Computed values

Zn2O(SO4) (C2/m), (100) surface, ending in 2 O over Zn, from the bulk band edges | r²SCAN | electron affinity 3.45 eV
L12 Pt3Sc, (110)-oriented surface, outermost layer a half layer of Pt, subsurface ScPt | r²SCAN | work function 4.49 eV
zinc-blende GaAs (F-43m), N on As's site next to a vacancy of Ga | r²SCAN (remark: v_Ga can rearrange into a lower defect) | binding energy (positive if they attract) (N_As(0) + v_Ga(-1) → N_As–v_Ga(-1)) 0.37 eV | binding energy (positive if they attract) (N_As(0) + v_Ga(-2) → N_As–v_Ga(-2)) 0.45 eV | binding energy (positive if they attract) (N_As(0) + v_Ga(-3) → N_As–v_Ga(-3)) 0.48 eV
S24Zr13 (P-1, No. 2) | r²SCAN | formation energy -1.80 eV per atom